DFT results

[r2SCAN+rVV10] organosilicate glass (SiCOH) with CH3/Si = 2/3 (Si₂₇C₁₈O₄₅H₅₄ model), one HF molecule, at one cell's bottleneck, centred 2.19 Å from the nearest atom of the undisturbed glass, closest contact H to H 1.87 Å (remark: not checked against measurements; the glass is a bond-switching model; a lower path may be missing): overall permeation barrier along the optimal minimum-energy path (MEP) through the glass, referenced to the isolated gas species = -0.22 eV, diffusion activation energy E_D (maximum along the most favourable pathway through the glass, measured from the most stable site) = 0.35 eV, change in the permeation barrier due to zero-point motion = 0.03 eV
[PBE0-D3(BJ) on r2SCAN+rVV10 geometries] methylated silica glass (SiCOH) with three Si atoms per methyl group (simulation cell Si₃₀C₁₀O₅₅H₃₀), one CO2 molecule, at one cell's bottleneck, centred 1.24 Å from the nearest atom of the undisturbed glass, closest contact C to H 2.37 Å (remark: not checked against measurements; the glass is a bond-switching model; one of the path's saddles is unconfirmed, so the barrier may be too low): overall permeation barrier along the optimal minimum-energy path (MEP) through the glass, referenced to the isolated gas species = 0.26 eV, diffusion activation energy E_D (maximum along the most favourable pathway through the glass, measured from the most stable site) = 0.63 eV
[rev-vdW-DF2 on r2SCAN+rVV10 geometries] amorphous silicon oxycarbide with 9% C and no H (modelled as Si42C10O64), one Xe atom, at one cell's bottleneck, in a ring of 7 Si and 7 O atoms, centred 2.31 Å from the nearest atom of the undisturbed glass, closest contact Xe to O 2.70 Å (remark: not checked against measurements; the glass is a bond-switching model): overall permeation barrier along the optimal minimum-energy path (MEP) through the glass, referenced to the isolated gas species = 2.64 eV, diffusion activation energy E_D (maximum along the most favourable pathway through the glass, measured from the most stable site) = 3.06 eV
[r2SCAN on r2SCAN+rVV10 geometries] densified amorphous SiO2, one NH3 molecule, at one cell's bottleneck, in a ring of 8 Si and 8 O atoms, centred 1.74 Å from the nearest atom of the undisturbed glass, closest contact H to O 1.82 Å (remark: not checked against measurements; the glass is a bond-switching model; one of the path's saddles is unconfirmed, so the barrier may be too low; a lower path may be missing): overall permeation barrier along the optimal minimum-energy path (MEP) through the glass, referenced to the isolated gas species = 1.21 eV, diffusion activation energy E_D (maximum along the most favourable pathway through the glass, measured from the most stable site) = 1.56 eV
[rev-vdW-DF2 on r2SCAN+rVV10 geometries] amorphous SiOₓ with x = 1.75 (modelled as Si40O70), one Ar atom, at one cell's bottleneck, in a ring of 7 Si and 6 O atoms, centred 2.17 Å from the nearest atom of the undisturbed glass, closest contact Ar to O 2.62 Å (remark: not checked against measurements; the glass is a bond-switching model): overall permeation barrier along the optimal minimum-energy path (MEP) through the glass, referenced to the isolated gas species = 1.62 eV, diffusion activation energy E_D (maximum along the most favourable pathway through the glass, measured from the most stable site) = 1.87 eV
[r2SCAN on r2SCAN+rVV10 geometries] amorphous Si₄₄N₆₂H₂₆ (a model of SiN:H at 20 at.% H concentration), one N2 molecule, at one cell's bottleneck, in a ring of 6 Si and 6 N atoms, centred 1.52 Å from the nearest atom of the undisturbed glass, closest contact N to H 2.03 Å (remark: not checked against measurements; the glass is a bond-switching model; for the intact gas, which may also react with the glass): overall permeation barrier along the optimal minimum-energy path (MEP) through the glass, referenced to the isolated gas species = 3.57 eV, diffusion activation energy E_D (maximum along the most favourable pathway through the glass, measured from the most stable site) = 2.98 eV
[r2SCAN+rVV10] Si₃₆O₇₅H₆ model of amorphous SiO₂ with a 1:6 OH-to-Si ratio, one CH4 molecule (remark: not checked against measurements; the glass is a bond-switching model; in some cells counted from a lower form of the glass, or a lower path may be missing): median permeation activation energy E_P (5 cells, maximum along the most favorable pathway through the glass, measured from the free gas) = 0.86 eV, ZPE-corrected E_a for permeation (energy maximum on the lowest-barrier route through the amorphous solid, relative to the free gaseous permeant, median of 5 cells) = 0.94 eV, activation energy for diffusion, from the most stable site to the top of the easiest path through the glass (median of 5 cells) = 1.13 eV, zero-point-corrected migration barrier (maximum along the most favorable pathway through the glass, referenced to the deepest site, median of 5 simulation cells) = 1.19 eV
[r2SCAN+rVV10] amorphous HfO2, one H2 molecule, at one cell's bottleneck, in a ring of 4 Hf and 4 O atoms, centred 1.61 Å from the nearest atom of the undisturbed glass, closest contact H to O 1.82 Å (remark: not checked against measurements; a learned potential made the glass; for the intact gas, which may also react with the glass): overall permeation barrier along the optimal minimum-energy path (MEP) through the glass, referenced to the isolated gas species = 1.94 eV, diffusion activation energy E_D (maximum along the most favourable pathway through the glass, measured from the most stable site) = 1.83 eV, change in the permeation barrier due to zero-point motion = 0.22 eV
[r2SCAN on r2SCAN+rVV10 geometries] a-SiCN:H with 21 at.% H (modeled as Si₄₆N₃₂C₂₆H₂₈), one CO molecule, at one cell's bottleneck, centred 1.66 Å from the nearest atom of the undisturbed glass, closest contact C to H 1.96 Å (remark: not checked against measurements; the glass is a bond-switching model; for the intact gas, which may also react with the glass; the gas reacts beyond the saddle): overall permeation barrier along the optimal minimum-energy path (MEP) through the glass, referenced to the isolated gas species = 1.68 eV, diffusion activation energy E_D (maximum along the most favourable pathway through the glass, measured from the most stable site) = 1.73 eV
[rev-vdW-DF2 on r2SCAN+rVV10 geometries] a-SiCN:H with 39 at.% H (modeled as Si₃₆N₂₂C₂₈H₅₄), one N2 molecule (remark: not checked against measurements; the glass is a bond-switching model; in some cells the top is approximate, as no saddle converged, or a lower path may be missing): median permeation activation energy E_P (5 cells, maximum along the most favorable pathway through the glass, measured from the free gas) = 0.58 eV, activation energy for diffusion, from the most stable site to the top of the easiest path through the glass (median of 5 cells) = 0.70 eV
[PBE0-D3(BJ) on r2SCAN+rVV10 geometries] BPSG (Si₂₈B₆P₄O₇₅ model, Si:B:P = 14:3:2), one Cl2 molecule, at one cell's bottleneck, in a ring of 7 Si, 3 B, 1 P and 11 O atoms, centred 1.73 Å from the nearest atom of the undisturbed glass, closest contact Cl to B 2.62 Å (remark: not checked against measurements; the glass is a bond-switching model; bonds of the glass change): overall permeation barrier along the optimal minimum-energy path (MEP) through the glass, referenced to the isolated gas species = 1.64 eV, diffusion activation energy E_D (maximum along the most favourable pathway through the glass, measured from the most stable site) = 2.02 eV
[PBE0-D3(BJ) on r2SCAN+rVV10 geometries] amorphous SiBCN with 8 at.% H (Si₂₈B₂₄N₅₄C₈H₁₀ model), one He atom (remark: not checked against measurements; the glass is a bond-switching model): median permeation activation energy E_P (5 cells, maximum along the most favorable pathway through the glass, measured from the free gas) = 0.22 eV, activation energy for diffusion, from the most stable site to the top of the easiest path through the glass (median of 5 cells) = 0.27 eV
[PBE0-D3(BJ) on r2SCAN+rVV10 geometries] a-C:H (36 at.% H, C₉₆H₅₄), one CO molecule, at one cell's bottleneck, in a ring of 23 C atoms, centred 1.57 Å from the nearest atom of the undisturbed glass, closest contact O to H 2.06 Å (remark: not checked against measurements; the glass is a bond-switching model; for the intact gas, which may also react with the glass): overall permeation barrier along the optimal minimum-energy path (MEP) through the glass, referenced to the isolated gas species = 1.64 eV, diffusion activation energy E_D (maximum along the most favourable pathway through the glass, measured from the most stable site) = 1.43 eV
[r2SCAN on r2SCAN+rVV10 geometries] organosilicate glass (SiCOH) with CH2 as a quarter of its bridges (modelled as Si32C16O48H32), one NO molecule, at one cell's bottleneck, centred 1.82 Å from the nearest atom of the undisturbed glass, closest contact O to H 2.21 Å (remark: not checked against measurements; the glass is a bond-switching model; the search can miss sites where the gas takes an electron or reacts): overall permeation barrier along the optimal minimum-energy path (MEP) through the glass, referenced to the isolated gas species = 0.25 eV, diffusion activation energy E_D (maximum along the most favourable pathway through the glass, measured from the most stable site) = 0.36 eV
[r2SCAN on r2SCAN+rVV10 geometries] amorphous-phase Si₄O₅N₂, one NO molecule, at one cell's bottleneck, in a ring of 8 Si, 3 N and 5 O atoms, centred 1.97 Å from the nearest atom of the undisturbed glass, closest contact O to O 2.41 Å (remark: not checked against measurements; a learned potential made the glass; the search can miss sites where the gas takes an electron or reacts): overall permeation barrier along the optimal minimum-energy path (MEP) through the glass, referenced to the isolated gas species = 1.01 eV
[PBE0-D3(BJ) on r2SCAN+rVV10 geometries] methyl-terminated OSG (SiCOH) with Me/Si = 1.0 (Si₂₂C₂₂O₃₃H₆₆ cell), one triplet O2 molecule, at one cell's bottleneck, centred 1.83 Å from the nearest atom of the undisturbed glass, closest contact O to H 2.51 Å (remark: not checked against measurements; the glass is a bond-switching model; the search can miss sites where the gas takes an electron or reacts; the top is approximate, as no saddle converged): overall permeation barrier along the optimal minimum-energy path (MEP) through the glass, referenced to the isolated gas species = 0.07 eV, diffusion activation energy E_D (maximum along the most favourable pathway through the glass, measured from the most stable site) = 0.22 eV
[PBE0-D3(BJ) on r2SCAN+rVV10 geometries] fluorosilicate glass (SiOF) with 7% F (modelled as Si36F8O68), one He atom, at one cell's bottleneck, in a ring of 8 Si and 8 O atoms, centred 2.41 Å from the nearest atom of the undisturbed glass, closest contact He to O 2.52 Å (remark: not checked against measurements; the glass is a bond-switching model): overall permeation barrier along the optimal minimum-energy path (MEP) through the glass, referenced to the isolated gas species = 0.07 eV, diffusion activation energy E_D (maximum along the most favourable pathway through the glass, measured from the most stable site) = 0.11 eV
[rev-vdW-DF2 on r2SCAN+rVV10 geometries] amorphous SiOCN with 11 at.% H (Si₄₀O₄₀N₁₈C₁₀H₁₄ model), one Xe atom, at one cell's bottleneck, in a ring of 9 Si, 6 N and 3 O atoms, centred 1.75 Å from the nearest atom of the undisturbed glass, closest contact Xe to H 2.48 Å (remark: not checked against measurements; the glass is a bond-switching model): overall permeation barrier along the optimal minimum-energy path (MEP) through the glass, referenced to the isolated gas species = 2.50 eV, diffusion activation energy E_D (maximum along the most favourable pathway through the glass, measured from the most stable site) = 2.84 eV
[r2SCAN on r2SCAN+rVV10 geometries] amorphous sp²-bonded BN, one He atom (remark: not checked against measurements; the glass is a bond-switching model): median permeation activation energy E_P (5 cells, maximum along the most favorable pathway through the glass, measured from the free gas) = 1.10 eV, activation energy for diffusion, from the most stable site to the top of the easiest path through the glass (median of 5 cells) = 1.11 eV
[r2SCAN+rVV10] borosilicate glass with four B to 15 Si (modelled as Si30B8O72), one Ar atom (remark: not checked against measurements; the glass is a bond-switching model): median permeation activation energy E_P (5 cells, maximum along the most favorable pathway through the glass, measured from the free gas) = 0.88 eV, ZPE-corrected E_a for permeation (energy maximum on the lowest-barrier route through the amorphous solid, relative to the free gaseous permeant, median of 5 cells) = 0.90 eV, activation energy for diffusion, from the most stable site to the top of the easiest path through the glass (median of 5 cells) = 1.13 eV, zero-point-corrected migration barrier (maximum along the most favorable pathway through the glass, referenced to the deepest site, median of 5 simulation cells) = 1.14 eV
[r2SCAN+rVV10] amorphous-phase AlN, one He atom, at one cell's bottleneck, in a ring of 4 Al and 4 N atoms, centred 1.69 Å from the nearest atom of the undisturbed glass, closest contact He to Al 1.80 Å (remark: not checked against measurements; a learned potential made the glass; bonds of the glass change; counted from a lower form of the glass): overall permeation barrier along the optimal minimum-energy path (MEP) through the glass, referenced to the isolated gas species = 2.40 eV, diffusion activation energy E_D (maximum along the most favourable pathway through the glass, measured from the most stable site) = 1.86 eV, change in the permeation barrier due to zero-point motion = 0.10 eV
[rev-vdW-DF2 on r2SCAN+rVV10 geometries] hydrogenated amorphous silicon carbide (SiC:H) with 42% H (modelled as Si40C44H60), one NO molecule, at one cell's bottleneck, in a ring of 9 Si and 9 C atoms, centred 1.74 Å from the nearest atom of the undisturbed glass, closest contact O to H 1.89 Å (remark: not checked against measurements; the glass is a bond-switching model; the search can miss sites where the gas takes an electron or reacts; for the intact gas, which may also react with the glass; the gas is partly an ion, which semilocal DFT favours; the barrier is only a lower bound for its path; a lower path may be missing): overall permeation barrier along the optimal minimum-energy path (MEP) through the glass, referenced to the isolated gas species = 1.24 eV, diffusion activation energy E_D (maximum along the most favourable pathway through the glass, measured from the most stable site) = 1.47 eV
[rev-vdW-DF2 on r2SCAN+rVV10 geometries] amorphous Al3O3N, one Ar atom (remark: not checked against measurements; a learned potential made the glass; in some cells one of the path's saddles is unconfirmed, so the barrier may be too low, or a lower path may be missing): median permeation activation energy E_P (5 cells, maximum along the most favorable pathway through the glass, measured from the free gas) = 5.48 eV, activation energy for diffusion, from the most stable site to the top of the easiest path through the glass (median of 5 cells) = 3.41 eV
[PBE0-D3(BJ) on r2SCAN+rVV10 geometries] P-doped amorphous SiO2 (PSG) with eight Si atoms for every P atom (simulation cell Si₃₂P₄O₇₄), one CO2 molecule, at one cell's bottleneck, in a ring of 7 Si, 1 P and 8 O atoms, centred 2.04 Å from the nearest atom of the undisturbed glass, closest contact C to O 2.48 Å (remark: not checked against measurements; the glass is a bond-switching model): overall permeation barrier along the optimal minimum-energy path (MEP) through the glass, referenced to the isolated gas species = 1.15 eV, diffusion activation energy E_D (maximum along the most favourable pathway through the glass, measured from the most stable site) = 1.54 eV
[rev-vdW-DF2 on r2SCAN+rVV10 geometries] amorphous HfSiO4, one triplet O2 molecule, at one cell's bottleneck, in a ring of 3 Hf, 4 Si and 7 O atoms, centred 1.88 Å from the nearest atom of the undisturbed glass, closest contact O to O 2.37 Å (remark: not checked against measurements; a learned potential made the glass; bonds of the glass change; the search can miss sites where the gas takes an electron or reacts; the energy may include a settling of the glass): overall permeation barrier along the optimal minimum-energy path (MEP) through the glass, referenced to the isolated gas species = 1.60 eV, diffusion activation energy E_D (maximum along the most favourable pathway through the glass, measured from the most stable site) = 1.64 eV
[r2SCAN on r2SCAN+rVV10 geometries] amorphous-phase Al₂O₃, one Ne atom, at one cell's bottleneck, in a ring of 5 Al and 5 O atoms, centred 1.81 Å from the nearest atom of the undisturbed glass, closest contact Ne to Al 2.17 Å (remark: not checked against measurements; a learned potential made the glass; bonds of the glass change): overall permeation barrier along the optimal minimum-energy path (MEP) through the glass, referenced to the isolated gas species = 3.29 eV, diffusion activation energy E_D (maximum along the most favourable pathway through the glass, measured from the most stable site) = 3.15 eV
[r2SCAN+rVV10] amorphous-phase Al₂SiO₅, one triplet O2 molecule, at one cell's bottleneck, in a ring of 4 Al, 2 Si and 6 O atoms, centred 1.46 Å from the nearest atom of the undisturbed glass, closest contact O to O 2.38 Å (remark: not checked against measurements; a learned potential made the glass; the search can miss sites where the gas takes an electron or reacts): overall permeation barrier along the optimal minimum-energy path (MEP) through the glass, referenced to the isolated gas species = 2.37 eV, diffusion activation energy E_D (maximum along the most favourable pathway through the glass, measured from the most stable site) = 2.49 eV, change in the permeation barrier due to zero-point motion = 0.05 eV
[rev-vdW-DF2 on r2SCAN+rVV10 geometries] amorphous H₁₂Si₁₀₈ (a-Si:H, 10 at.% H), one HF molecule, at one cell's bottleneck, in a ring of 11 Si atoms, centred 1.46 Å from the nearest atom of the undisturbed glass, closest contact H to H 1.22 Å (remark: not checked against measurements; a learned potential made the glass; for the intact gas, which may also react with the glass; a lower path may be missing): overall permeation barrier along the optimal minimum-energy path (MEP) through the glass, referenced to the isolated gas species = 1.10 eV, diffusion activation energy E_D (maximum along the most favourable pathway through the glass, measured from the most stable site) = 1.30 eV
[rev-vdW-DF2 on r2SCAN+rVV10 geometries] amorphous-phase Si₂N₂O, one N2 molecule, at one cell's bottleneck, in a ring of 8 Si, 6 N and 2 O atoms, centred 1.54 Å from the nearest atom of the undisturbed glass, closest contact N to O 2.27 Å (remark: not checked against measurements; a learned potential made the glass; for the intact gas, which may also react with the glass): overall permeation barrier along the optimal minimum-energy path (MEP) through the glass, referenced to the isolated gas species = 4.25 eV, diffusion activation energy E_D (maximum along the most favourable pathway through the glass, measured from the most stable site) = 3.55 eV